Simulation summary

amorphous Ga-Zn mixed oxide with a molar Ga-to-Zn ratio of 2:1, Ga atom (with a share of the trapped electrons; neighbours O at 1.85, 1.90 and 1.94 Å; H at 1.94 Å; nearest metal Ga at 2.45 Å; 1.68 Å from the defect) at an O vacancy holding one H (charge -1; as H on metal; the missing O was bonded to 3 Ga; nearest metals Ga at 1.7 Å, Ga at 1.8 Å, Ga at 2.2 Å, Zn at 2.9 Å and Ga at 3.1 Å)
functional: r2SCAN
remark: such values missed their lab check; a learned potential made the glass; metals trap two of the electrons
⁷¹Ga quadrupole coupling C_Q (eQV_zz/h): -23.1 MHz
asymmetry ηQ of the quadrupole coupling tensor: 0.47

m-HfO2, Ta(Hf)-C(O), charge +2, spin 1/2, on the O site with 3 Hf at a mean 2.08 Å, about C1 symmetry, nucleus: Hf with 6 O at 2.06 to 2.24 Å and 1 C at 2.28 Å, 2.28 Å from the atom with the most spin
functional: r2SCAN on HSE06 geometries
remark: hardly checked against measurements for such a metal; the isotropic part lacks core polarization
isotropic hyperfine coupling constant of ¹⁷⁷Hf: -18.5 MHz
dipolar ¹⁷⁷Hf hyperfine coupling constant T (A∥ = a_iso + 2T): 0.83 MHz

Pd at the (530)[001] Σ17 symmetric tilt GB in bcc Mo, solute coverage of one atom per 0.87 nm²
functional: PBEsol
remark: only its sign in r2SCAN was checked against measurements
effect of solute on work of separation, per solute atom, Rice-Wang (positive = cohesion-enhancing, negative = embrittling), ground-state solute site on either fracture surface: -0.77 eV

Cu(111) without adsorbates, one impact of a neutral 50 eV Ar atom, polar angle of incidence 75°, impact parameters of 1.76 Å and 1.16 Å with respect to two first-layer Cu atoms, surface temperature 0 K, evaluated when the force on the projectile peaks
functional: PBEsol on r2SCAN geometries
remark: not checked against measurements; one trajectory, not a mean
potential energy with respect to the substrate at rest and the projectile at infinite separation: 3.61 eV

As_In defect near the interface between HfO2 and In-terminated InAs(001), 3.5 Å into the InAs from interface 2, the lower cation-terminated (001) face of InAs against HfO2, at a site bonded to 4 As
functional: HSE06
remark: one site in one model; this method missed its lab check
Fermi contact coupling of 75As at the atom carrying the most spin, charge state +1: 162.6 MHz

GaP (F-43m) with C on 1.56% of the Ga sites (3.9×10²⁰ cm⁻³), periodic array of neutral dopants, at the undoped r2SCAN lattice, no spin-orbit coupling
functional: r2SCAN
remark: not checked against measurements
position of the L conduction-band minimum relative to Ec before doping: 0.184 eV
change from undoped to doped in the band-edge-referenced energy of the L conduction valley: 0.052 eV
undoped-host Γ-valley offset EΓ − Ec: 0.486 eV
dopant-induced change in the offset of the zone-center conduction valley from the band edge: 0.042 eV

Os in P63/mmc, free-standing 1.08 nm thick (0001) film, 5 atomic layers, with 7.7 N atoms/nm² adsorbed in an ordered layer on the top face
functional: PBEsol + non-self-consistent spin-orbit coupling on rescaled r2SCAN geometries
electronic density of states D(EF) per atom of the conducting material: 0.838 states/(eV atom)

atomic I adsorbed on Si-terminated tetragonal MoSi2(112) precovered with 4.0 PF3 per nm², 1.24 nm² cell
functional: RPBE//rev-vdW-DF2
remark: the same calculation in rev-vdW-DF2 missed its lab check on clean surfaces; the layer rearranges into a lower form than its reference; an adsorbed state may be short-lived; the layer has a lower arrangement that the search missed; the search may have missed a lower arrangement of the layer
chemisorption or physisorption energy (negative if bound): -2.15 eV

TiBr4 adsorbed on Al-terminated γ-TiAl(110) precovered with 17.5 Al per nm², surface cell area 1.37 nm²
functional: RPBE//rev-vdW-DF2
remark: the same calculation in rev-vdW-DF2 missed its lab check on clean surfaces
chemisorption or physisorption energy (negative if bound): -0.38 eV
change in adsorption energy relative to the clean surface (positive = weaker binding): 0.80 eV

wurtzite AlN with Fe on 8.33% of the cation sites, stress-free, one quasi-random Al44Fe4N48 cell
functional: HSE06
ε11^S (static, ⊥ c): 8.13
c-axis static dielectric constant, strain-clamped: 9.65

interstitial O near the interface of HfSiO4 on Si(001), 0.5 Å into the Si from interface 2, the lower (001) face of Si against HfSiO4, bonded to 3 Si at charge +2, bonded to 2 Si at charge -2
functional: HSE06
remark: one site in one model; its rebonding leaves an atom further out short of a bond; this method missed its lab check
Hubbard U of the defect level, U_eff, with q = -1 as the middle charge state: -2.80 eV

hydrolysis of SiH2(OH)–GeH3 (a cluster mimicking SiGe) at the Si–Ge bond promoted by NH3(aq), associative attack at 1 molar etchant, with 3 more water molecules included explicitly
functional: ωB97M-V/C-PCM//B3LYP-D4
remark: this method missed its lab check; ωB97M-V's barriers for Ge and SiGe are far above those from measured etch rates
overall free-energy barrier ΔG‡ (25 °C, largest climb from the reactants or any earlier minimum): 52.5 kJ/mol
log10 of the per-bond transition state theory rate in s⁻¹ at 25 °C in 1 M etchant: 3.6

Sn on B's site beside O on N's site in free-standing monolayer h-BN
functional: rev-vdW-DF2
charge state with the lowest formation energy at midgap EF: 0.00 e

gas-phase abstraction TiCpCl3 + GeH3 → TiCpCl2 + GeH3Cl
functional: transition-state theory with Eckart tunneling on PW6B95-D3(BJ)//ωB97X-D3(BJ)
remark: not checked against measurements
log10 k_HPL at 100 °C (k in cm³/molecule/s): -13.4
log10 k_HPL at 200 °C (k in cm³/molecule/s): -13.6
log10 k_HPL at 300 °C (k in cm³/molecule/s): -13.7
log10 k_HPL at 400 °C (k in cm³/molecule/s): -13.7

wurtzite AlN in P63mc, v(N)-Si(Al), charge +1, spin 1/2, about Cs symmetry, nucleus: N with 1 Si at 1.80 Å and 3 Al at 1.91 to 1.94 Å, 1.8 Å from the atom with the most spin
functional: r2SCAN on HSE06 geometries
remark: in a test radical the isotropic part was over 25% off the all-electron value
a_iso(¹⁴N): 20.4 MHz
dipolar hyperfine coupling T of ¹⁴N (A∥ = A_iso + 2T): 2.44 MHz

Si(100)-(2×1) with a monolayer of hydrogen (one H on every dimerized Si), reaction Si-H* + SiH3(NiPr2) → Si-NiPr2* + SiH4 (ligand's swap with surface hydrogen), 1.18 nm² supercell
functional: HSE06-D3(BJ)//r2SCAN+rVV10
remark: not checked against measurements
pre-reaction adsorption energy (negative = energetically favorable): -0.58 eV
reaction energy with reactants and products at infinite separation: 0.31 eV
net energy change from isolated reactants to isolated products at the most favorable site examined: -0.39 eV
pre-desorption reaction energy E_rxn (vs. separated reactants): 0.03 eV
desorption energy of the gas-phase product: 0.28 eV

loss of I from adsorbed Al(CH3CH(CH2)CH3)I to the Al-terminated (110) surface of D023 ZrAl3, leaving Al(CH3CH(CH2)CH3)*
functional: harmonic transition-state theory on RPBE//rev-vdW-DF2
log10 k_fwd (s⁻¹) at 200 °C: 12.5
log10 k_fwd (s⁻¹) at 300 °C: 12.5
log10 k_fwd (s⁻¹) at 400 °C: 12.5
log10 kb (s⁻¹ per site, unit coverages) at 300 °C: 11.2

amorphous In-Ga mixed oxide with a molar In-to-Ga ratio of 2:1, Ga atom (bonded to 4 O; 2.64 Å from the defect) at interstitial H (charge +1; as a hydroxyl; nearest metals In at 2.5 Å, In at 2.6 Å, Ga at 2.6 Å, In at 3.0 Å and In at 3.3 Å)
functional: LAK on r2SCAN geometries
remark: such values missed their lab check; a learned potential made the glass
⁷¹Ga quadrupole coupling C_Q (eQV_zz/h): 5.8 MHz

the reaction Pt(CH3)2(cod)* → Pt(cyclo[CH2CH2CHCHCH2CHCHCH])(CH3)2* + H* on Pt(111), cod: 1,5-cyclooctadiene
functional: harmonic transition-state theory on rev-vdW-DF2
remark: this method missed its lab check on barriers; an adsorbate's ring lies on the surface, and has nearly left its metal; it probably has a faster way to split
log10 kb (s⁻¹ per site, unit coverages) at 300 °C: 4.6

the gas-phase protolysis Ni(CH2CHCH2)2 + CH3C(O)OH → Ni(CH2CHCH2)(CH3C(O)O) + CH3CHCH2
functional: r2SCAN-D4//ωB97X-D3(BJ)
remark: the same calculation in ωB97M-V missed its lab check on activation energies
enthalpy of the singlet transition state relative to the separated reactants at 298 K: 2.7 kJ/mol

hydroxylated rutile SnO2(110) at terminal and bridging OH coverages of 4.7 and 4.7 per nm², reaction O-Sn(iPr)(NMe2)2* + H2O → O-Sn(iPr)(NMe2)(OH)* + HNMe2 (co-reactant's ligand exchange; following O-H* + Sn(iPr)(NMe2)3 → O-Sn(iPr)(NMe2)2* + HNMe2; the grafted Sn is bonded to one O of the surface), 1.29 nm² surface cell
functional: rev-vdW-DF2//r2SCAN+rVV10
remark: r2SCAN+rVV10 missed its lab check on barriers; a lower path may exist; other bonds change too; sensitive to the slab's thickness
energy barrier of the reverse surface reaction, from adsorbed products: 0.65 eV
Ea,overall incl. desorption (largest energy increase from any state to a later one): 0.63 eV

monoclinic ZrO2, Sr(Zr)-Si(Zr), charge -1, spin 1/2, about C1 symmetry, nucleus: Zr with 7 O at 2.08 to 2.27 Å, 2.27 Å from the atom with the most spin
functional: PBEsol on HSE06 geometries
remark: this charge is never the stable one; the isotropic part is numerically unsure by about 3 MHz; the isotropic part lacks core polarization
⁹¹Zr isotropic hyperfine coupling constant: 9.00 MHz

polar Pca2₁ phase of Hf0.5Zr0.5O2 with 6.25 cat.% Mg and compensating vacancies on 3.12% of O sites, -2% biaxially strained (001) film, disorder represented by a single Hf15Zr15Mg2O62 SQS, concerted polarization flip along the tetragonal pathway
functional: r2SCAN
remark: not checked against measurements
energy barrier for polarization reversal: 31.9 meV per formula unit
total energy change on polarization reversal with the dopant configuration frozen: 10.4 meV per formula unit
spontaneous polarization Ps (half the switched charge along c): 48.9 μC/cm²

ZrO2:Al,Cl (P21/c monoclinic) with 6.25% cation-site Al and 3.12% anion-site Cl, fully relaxed Zr30Al2O62Cl2 supercell, one special quasi-random structure
functional: r2SCAN+rVV10
remark: not checked against measurements
E − E_Pca2_1: -29.4 meV per formula unit